Compound	Space group	Functional	Remark	Volume [Å³ per atom]
orthorhombic ordered PbS$_{0.5}$Se$_{0.5}$	Pmm2	PET-OMAD-S (machine-learned potential)	doubtful	27
monoclinic Ta$_3$LuO$_9$	P2$_1$/m	PET-OMAD-S (machine-learned potential)	-	12